DFT results

[r²SCAN] monoclinic Cu2 Fe1 Sc8 (C2/m): near-Fermi-level density of states (DOS, window half-width ≈ 0.4 eV) = 0.701 states/eV per atom
[vdW-DF3-opt1] trigonal Ga2 O9 Sr3 Ta1 (P-3m1), germanium incorporated on the gallium sublattice, 1/4 substitution: near-Fermi-level density of states (DOS, window half-width ≈ 0.4 eV) = 0.334 states/eV per atom
[HSE06] Ca2Pt3CuAs4 (C222): near-Fermi-level density of states (DOS, window half-width ≈ 0.4 eV) = 0.266 states/eV per atom
[r²SCAN] tetragonal Ba2 Ni1 O4 (I4/mmm): near-Fermi-level density of states (DOS, window half-width ≈ 0.2 eV) = 0.927 states/eV per atom